wurtzite GaN co-doped with Sr (4.17% of cation sites) and Ti (4.17% of cation sites), stress-free, one quasi-random Ga44Sr2Ti2N48 cell; r2SCAN+rVV10 (remark: this method missed its lab check); basal-plane high-frequency permittivity ε∞,11, 3 ∥ c 5.63; εzz^∞ (z ∥ c) 5.82
amorphous In-Ga-Zn oxide (In:Ga:Zn = 1:1:4), O atom (neighbours In at 2.15 Å (which has 6 O), In at 2.19 Å (6 O), In at 2.36 Å (6 O), Zn at 2.39 Å (5 O)), defect-free, quenched sample 4; r2SCAN ΔSCF (remark: not checked against measurements; a learned potential made the glass); ΔEB(O 1s) with respect to the pristine-film O average -0.20 eV
H-covered Si(100)-(2×1) at 1 ML (one H per dimer atom), reaction Si-H* + SiH(NMe2)3 → Si-SiH(NMe2)2* + HNMe2 (ligand exchange on a hydrogen-ended surface), 1.18 nm² cell; r2SCAN+rVV10 (remark: not checked against measurements); adsorption energy before reaction (negative if bound) -0.53 eV; energy of reaction between isolated reactants and isolated products 0.15 eV; pre-desorption reaction energy, from separated reactants to adsorbed products -0.17 eV; desorption energy of the volatile product 0.32 eV
polar dissociation of an isolated Zr(SiH₃)Cl₃ molecule to ZrCl₃⁺ and SiH₃⁻ by electron impact; ωB97M-V//ωB97X-D3(BJ) (remark: not checked against measurements); thermochemical onset at 0 K 8.78 eV